Simulation summary

Calculations on ordered Sc₀.₂₅Ga₀.₂₅Al₀.₅N (space group #6) (+1.6% biaxial strain in the (001) plane, other dimensions held) with LDA yield an electron effective mass m* of 0.30 m_0.
Calculations on h-BN (space group P63/mmc) (+1.6% uniaxial strain along [1-100]) with GW (G₀W₀@PBEsol) yield a calculated band gap of 5.02 eV. Experiment gives unstrained BN (h-BN, P63/mmc) a band gap of 5.9 eV (approximate).
With PBEsol, we obtain for YZnGaO4 (space group R3m) (-1.6% biaxial strain in the (10-10) plane) a c lattice constant of 24.63 Å, a volumetric mass density of 5.671 g/cc, an avg. NN distance r_NN of 1.965 Å, a minimum first-shell distance around Zn of 1.941 Å, a maximum first-shell bond length around zinc of 2.033 Å and a lattice strain perpendicular to the (101̄0) planes of 1.723 %.
With GLLB-SC, we obtain for GaAlN2 (space group P3m1) (-0.8% biaxial strain in the (0001) plane) a calculated band gap of 4.22 eV.
With MACE-MPA-0+D3(BJ) (machine-learned potential), we obtain for the copper scandium bromide CuScBr₄ (space group #12) a volume of 26.2 Å3/atom.
Calculations on Nb₄CN₃ (space group #164) (-2.4% biaxial strain in the (11-20) plane, other dimensions held) with PBEsol yield a density of states within about 0.2 eV of the Fermi energy of 0.285 states/eV per atom, a strain energy E_s of 33.41 meV per atom and a mean in-plane normal stress in the tension-positive convention of -21.86 GPa.
With r2SCAN+rVV10, we obtain for MnFeCoNi intermetallic (space group #25) a total magnetic moment per atom of 2.08 μB per atom. When MnFeCoNi (fcc, Fm-3m) is measured, the saturation moment per atom is 0.19 μB (as-cast, not at 0 K).
With PBE, we obtain for copper gallium oxide (CuGaO₂) (space group #160) (at 1.5 GPa) an a of 3.277 Å, a c lattice constant of 15.86 Å, a volumetric mass density of 5.579 g/cc and an avg. NN distance r_NN of 1.918 Å. As measured, CuGaO2 (R-3m) at ambient pressure has a density of 6.034 g/cm³ (X-ray).
With AM05, we obtain for GaAl₄BN₆ (space group #8) (at 3 GPa) a calculated smallest direct gap of 3.472 eV.
Calculations on the yttrium indium gallium oxide YInGa₂O₆ (space group #146) with MACE-MPA-0 (machine-learned potential) yield a G_Hill of 64.07 GPa, a VRH Young's modulus of 169.9 GPa, a stiffness matrix element C11 of 274.2 GPa, a stiffness matrix element C12 of 142.2 GPa, a stiffness matrix element C13 of 106.4 GPa and a stiffness matrix element C33 of 224.2 GPa.
With EAM (force field), we obtain for CoNi₂Cu₂ intermetallic (space group #166) (-1.5% biaxial strain in the (0001) plane) a volume of 11.1 Å3/atom.
With r²SCAN, we obtain for BaPbZr2O6 (space group Pmm2) (remark: doubtful: it includes the strain energy of another functional's geometry) a formation energy from the elements of -3.18 eV atom⁻¹.
Calculations on YVCoAu intermetallic (space group #38) with PBEsol yield a density of states within about 0.2 eV of the Fermi energy of 0.708 states/eV per atom and an average Fermi velocity of 2.298 10⁵ m/s.
Calculations on L11 NiCu with EAM (force field) yield a volume of 11.3 Å3/atom.
With PBE+D3(BJ), we obtain for Ga₅Sb₄Bi (space group #160) (remark: doubtful: it includes the strain energy of another functional's geometry) a formation energy from the elements of -0.06 eV atom⁻¹.
Calculations on iron selenide (FeSe) (space group #67) with LAK yield a maximum atom-resolved spin moment of 2.876 μ_B.